Calculated properties

formula, symmetry, functional, result
Ag2In2MgSr, P-3m1, HISS, min. optical phonon freq. at Γ (imag. as negative) 47.99 cm⁻¹
AlBaGaO4, P1, SevenNet-0 (machine-learned potential), arithmetic mean of the Voigt and Reuss shear moduli 33.90 GPa; VRH-averaged elastic modulus E 87.97 GPa; Γ-point frequency of the computational cell's topmost phonon branch 828.1 cm⁻¹; VRH Poisson's ratio 0.297; longitudinal wave speed cL in a polycrystal 5.157 km/s; aggregate shear-wave velocity VS 2.769 km/s
NbTi2, Fd-3m, GGA-PBEsol, min. optical phonon freq. at Γ (imag. as negative) -85.01 cm⁻¹
Cs6OSTe, P3m1, MACE-MPA-0 (machine-learned potential), formation energy per atom -0.99 eV atom⁻¹